Simulation summary

[r2SCAN + spin-orbit coupling] Cs3Mg2Cl7 (#139), holes (remark: The holes are so heavy that they may hop rather than move in bands, which the calculation assumes): maximum PF/τ at 300 K = 18 ×10¹⁰ W/(m K² s), maximum PF/τ at 600 K = 24 ×10¹⁰ W/(m K² s), maximum PF/τ at 900 K = 27 ×10¹⁰ W/(m K² s)
[HSE06 + spin-orbit coupling] ThAgPO (#129): ratio of electrical conductivity to relaxation time at 300 K without doping = 0.0026 ×10¹⁸ per Ω m s, ratio of electrical conductivity to relaxation time at 600 K without doping = 0.13 ×10¹⁸ per Ω m s, ratio of electrical conductivity to relaxation time at 900 K without doping = 0.58 ×10¹⁸ per Ω m s
[HSE06] AgPSe3F6 (C2/m): high-frequency dielectric constant = 3.35, index of refraction = 1.83, double refraction = 0.181, R (below E_g) = 0.086, electronic polarizability = 18.6 Å³ per formula unit
[r²SCAN] ScGeTaO6 (#102), temperature: 300 K: upper cut-off frequency enclosing 50% of the integrated spectral thermal conductivity κ(ω) for 100 nm grains = 94 cm^-1, upper cut-off frequency enclosing 90% of the integrated spectral thermal conductivity κ(ω) for 100 nm grains = 288 cm^-1
[r²SCAN] Na3B3O4(OH)4 (#9): largest thickness-shear coupling k² = 5.4 %, maximum effective transverse piezoelectric coefficient e_31,f = 0.61 C m⁻², maximum energy harvesting figure of merit = 6.0 GPa
[r²SCAN] CuAl2Cr3Se8 (#160), temperature: 300 K: median phonon mean free path for heat conduction = 130 nm, median speed of heat-carrying phonons = 2.7 km s⁻¹, median phonon lifetime (heat-carrying modes) = 37 ps
[HSE06 + spin-orbit coupling] Cu2Ga2Se3S (#5), conduction-band electrons: thermopower S with 1e+18 carriers/cm³ at 600 K = -332 μV K⁻¹, thermopower S with 1e+19 carriers/cm³ at 600 K = -153 μV K⁻¹, thermopower S with 1e+20 carriers/cm³ at 600 K = -48 μV K⁻¹
[r2SCAN+rVV10] MgGaAlTe3Se (P1): average phonon frequency of the Mg atoms = 229 cm^-1, average phonon frequency of the Ga atoms = 165 cm^-1, average phonon frequency of the Al atoms = 289 cm^-1, average phonon frequency of the Te atoms = 103 cm^-1, average phonon frequency of the Se atoms = 138 cm^-1